Calculated properties

[r2SCAN] AlGaNSb (space group P3m1) (remark: without LO-TO splitting): highest-frequency Γ mode without LO–TO splitting = 745 cm⁻¹
[PBEsol+SOC] hexagonal close-packed iridium: min. optical phonon freq. at Γ (imag. as negative) = 123.9 cm⁻¹
[SevenNet-0 (machine-learned potential)] InLa₃Ag₂ (space group P4/mmm): volume = 29.3 Å^3/atom
[HSE06+BSE] Sc2AlN3 (space group P-3m1), +2.4% biaxial strain in the (0001) plane: n at 589 nm including e–h interaction = 3.152
[PBEsol] CuNaSe (space group P6₃/mmc): bulk elastic modulus = 44 GPa
[PBEsol] Ca2FeCo3Si2P2 (space group C2), -2.4% biaxial strain in the (001) plane: volume = 13.5 Å^3/atom
[PET-OMAD-S (machine-learned potential)] Hg₂SrGe₂ (space group I4/mmm): volume = 24.1 Å^3/atom
[r2SCAN] Cd₃Sn₂SSe₄ (space group Imm2): CBM effective mass = 0.40 m_e
[HSE06] Ti₂ZrHfGe₂Si₆ (space group C2): volume = 15.5 Å^3/atom
[rev-vdW-DF2] TiRhAg2 (space group I4/mmm), at 4.5 GPa (remark: without LO-TO splitting): highest-frequency Γ mode without LO–TO splitting = 240 cm⁻¹
[PBEsol] Al₂GaIn₂As₅ (space group I-4m2): c13 = 49.26 GPa, c33 = 93.99 GPa, c44 = 43.84 GPa, Poisson's ratio (Voigt–Reuss–Hill average) = 0.276, estimated Vickers hardness (empirical correlation) = 5.123 GPa, longitudinal wave speed cL in a polycrystal = 4.745 km s⁻¹
[r2SCAN+D3(BJ)] AtCl₃ (space group Cmc2₁): calculated Eg = 1.58 eV